Calculated properties

optB86b-vdW predicts that triclinic ordered AlTe0.5Se0.5At (space group P-1, no. 2) (remark: doubtful: it includes the strain energy of another functional's geometry) has an energy of mixing from AlSeAt and AlTeAt in the C2/m structure of 3.342 meV/atom.